Calculated properties

We ran transition-state theory on rev-vdW-DF2//r2SCAN+rVV10 on the reaction [C4H12NSi]* + Ru(acac)2(CO)2 → [C4H12NSi]Ru(acac)2(CO)* + CO (Ru(acac)2(CO)2 = bis(acetylacetonato)dicarbonylruthenium) at a full inhibitor layer of bis(dimethylamino)dimethylsilane (bound by SiMe2(NMe2)2 + H* → SiC4H12N* + C2H7N; 2.1 per nm²), less one molecule per cell, on a-SiO$_{2}$ slab with 4.1 surface OH per nm² (10 Pa gas pressure, 1.45 nm² cell) (remark: not checked against measurements; one patch of a glass that a learned potential made; the reference layer relaxed to a lower form; the slab has a lower form; with estimated vibrations) and found that its log10(net TOF / s⁻¹) at 150 °C, without competing reactions is -20.6, its log10(net TOF / s⁻¹) at 250 °C, without competing reactions is -17.3 and its log10(net TOF / s⁻¹) at 350 °C, without competing reactions is -15.0. We ran transition-state theory on rev-vdW-DF2//r2SCAN+rVV10 on the reaction O-H* + AlMe3 → O-AlMe2* + CH4 (AlMe3 = trimethylaluminium) at a full inhibitor layer of aniline (bound by aniline + OH* → C6H6N* + H2O; 4.5 per nm²) on amorphous Al2O3 with 7.2 OH per nm² (1.11 nm² cell, gas at 10 Pa) (remark: not checked against measurements; one patch of a glass that a learned potential made; the slab has a lower form; with estimated vibrations) and found that its log10(net TOF / s⁻¹) at 150 °C, without competing reactions is -13.2, its log10(net TOF / s⁻¹) at 250 °C, without competing reactions is -11.4 and its log10(net TOF / s⁻¹) at 350 °C, without competing reactions is -10.1. When the reaction O-H* + Hf(NMe2)4 → O-Hf(NMe2)3* + HNMe2 (Hf(NMe2)4 = tetrakis(dimethylamido)hafnium) at a full inhibitor layer of bis(dimethylamino)dimethylsilane (bound by SiMe2(NMe2)2 + H* → SiC4H12N* + C2H7N; 1.7 per nm²), less one molecule per cell, on a-HfO$_{2}$ slab with 6.7 surface OH per nm² (10 Pa gas pressure, 1.19 nm² cell) is calculated with transition-state theory on ωB97M-V//r2SCAN+rVV10 (remark: not checked against measurements; one patch of a glass that a learned potential made; other bonds change too; with estimated vibrations), the log10(net TOF / s⁻¹) at 150 °C, without competing reactions is 4.1, the log10(net TOF / s⁻¹) at 250 °C, without competing reactions is 4.1 and the log10(net TOF / s⁻¹) at 350 °C, without competing reactions is 4.0. We ran transition-state theory on r2SCAN+rVV10 on the reaction Mo(CO)6 → MoC6O6(NH2)* (in which the surface's Si-N bond parts, with what it took from the surface in brackets) at a full inhibitor layer of benzenethiol (bound by PhSH + NH2* → C6H5S* + NH3; 3.4 per nm²), less one molecule per cell, on amorphous Si$_{3}$N$_{4}$ with 4.3×10¹⁴ cm⁻² NH$_{2}$ and 4.3×10¹⁴ cm⁻² NH (10 Pa gas pressure, 1.16 nm² cell) (remark: not checked against measurements; its edge-sharing tetrahedra may be unusually reactive; one patch of a glass that a learned potential made; the product can fall back, so it assumes a further step that takes 1 s; the slab has a lower form; with estimated vibrations) and found that its log10(net TOF / s⁻¹) at 150 °C, without competing reactions is -14.0, its log10(net TOF / s⁻¹) at 250 °C, without competing reactions is -11.4 and its log10(net TOF / s⁻¹) at 350 °C, without competing reactions is -10.6. When the reaction [CH3O3S]* + Ru(EtCp)2 → EtCp* + [CH3O3S]Ru(EtCp)* (Ru(EtCp)2 = bis(ethylcyclopentadienyl)ruthenium) at a full inhibitor layer of methanesulfonic acid (bound by MeSO3H → CH3SO3* + ½ H2; 5.7 per nm²), less one molecule per cell, on bare Ru(0001) (1.57 nm² cell, gas at 10 Pa) is calculated with transition-state theory on rev-vdW-DF2//r2SCAN+rVV10 (remark: not checked against measurements; from a constrained structure, not a true saddle; the final products' energy is unknown; with estimated vibrations), the log10(net TOF / s⁻¹) at 150 °C, without competing reactions is -79.6, the log10(net TOF / s⁻¹) at 250 °C, without competing reactions is -64.7 and the log10(net TOF / s⁻¹) at 350 °C, without competing reactions is -54.5. When the reaction Hf(NMe2)4 → C8H23HfN4* + H* (by C-H scission; Hf(NMe2)4 = tetrakis(dimethylamido)hafnium) at a full inhibitor layer of butanoic acid (bound by nPrCOOH → C4H7O* + O* + ½ H2; 4.0 per nm²) on bare W(110) (1.48 nm² cell, gas at 10 Pa) is calculated with transition-state theory on optB88-vdW//r2SCAN+rVV10 (remark: not checked against measurements; a product has no bond to the surface, and might desorb; an unconfirmed saddle; assumes that the H is carried off; with estimated vibrations), the log10(net TOF / s⁻¹) at 150 °C, without competing reactions is -1.5, the log10(net TOF / s⁻¹) at 250 °C, without competing reactions is -2.5 and the log10(net TOF / s⁻¹) at 350 °C, without competing reactions is -3.2.